Simulation summary

Task: estimate the HSE06 hybrid DFT result for neutral oxygen in an interstitial position in monoclinic Ag3BrI2 in Cm (30-atom cell).
Answer: theoretical max. energy gap near E_F 2.439 eV and theoretical highest occupied to lowest unoccupied eigenvalue gap 2.439 eV

Q: What does HSE06 hybrid DFT give for germanium incorporated on the antimony sublattice (site 3 of 4) in a sheet of In2Sb4Se4Te5 (12.5% Ge) (remark: doubtful: the run may have ended in a false, metastable or unconverged electronic or spin state)?
A: The theoretical max. energy gap near E_F is 0.737 eV.